{"compound": "CdRh₂S₄", "space_group": "Fd3̄m, No. 227", "method": "DFT-r2SCAN", "cell volume per atom [Å³ per atom]": 19.0}
{"compound": "Ba₂Eu₃Si₇", "space_group": "P6̄2m, No. 189", "method": "DFT-r2SCAN", "electric field gradient V_zz at Ba [×10²¹ V/m²]": -3.49, "Ba quadrupolar asymmetry parameter η_Q": 0.00, "absolute value of eQV_zz/h at the barium nucleus [MHz]": 19.9, "highest Ba NQR frequency [MHz]": 9.97, "electric field gradient V_zz at Eu [×10²¹ V/m²]": 3.20, "Eu quadrupolar asymmetry parameter η_Q": 0.20}
{"compound": "Hf₈C₄ON₃", "space_group": "R3̄m, No. 166", "method": "DFT-r2SCAN", "N 2p electron count per atom (filled states)": 4.2, "E_F-referenced center of mass of the occupied N 2p partial DOS [eV]": -5.26}
{"compound": "BaNbRuAs₂", "space_group": "I4̄m2, No. 119", "method": "DFT-r2SCAN", "As 4s electron count per atom (filled states)": 1.6, "E_F-referenced center of mass of the occupied As 4s partial DOS [eV]": -11.57, "As 4p electron count per atom (filled states)": 3.9, "E_F-referenced center of mass of the occupied As 4p partial DOS [eV]": -3.72}
{"compound": "HfTiC", "space_group": "Pmmn, No. 59", "method": "DFT-r2SCAN", "ε_2^inter(3 eV)": 11, "ε_2^inter(5 eV)": 11}
{"compound": "Ti₂MnCo₃", "space_group": "P6₃/mmc, No. 194", "method": "r2SCAN + SOC", "magnetocrystalline anisotropy energy per unit volume [MJ/m³]": 1.15, "magnetic anisotropy ΔE [meV per magnetic atom]": 0.14, "magnetic anisotropy field H_K [T]": 4.5, "dimensionless magnetic hardness (κ)": 1.88, "theoretical limit of the magnetic energy product (BH)_max [kJ/m³]": 81, "spin magnetisation [T]": 0.64}
{"compound": "HfPtZn", "space_group": "P6̄2m, No. 189", "method": "DFT-r2SCAN", "Hf 5d electron count per atom (filled states)": 3.2, "E_F-referenced center of mass of the occupied Hf 5d partial DOS [eV]": -2.82, "Pt 5d electron count per atom (filled states)": 9.0, "E_F-referenced center of mass of the occupied Pt 5d partial DOS [eV]": -4.07, "Zn 3d electron count per atom (filled states)": 9.9, "E_F-referenced center of mass of the occupied Zn 3d partial DOS [eV]": -7.35}
{"compound": "Sc₃AuGa₂", "space_group": "P4/mmm, No. 123", "method": "DFT-r2SCAN", "remark": "metallic, and in good metals electrons carry most of the heat", "bulk-to-shear modulus ratio": 2.45, "speed of longitudinal sound waves [km s⁻¹]": 4.56, "transverse sound velocity [km s⁻¹]": 2.35, "average speed of sound [km s⁻¹]": 2.63, "Θ_D [K]": 293, "minimum lattice contribution to the thermal conductivity [W m-1 K-1]": 0.72}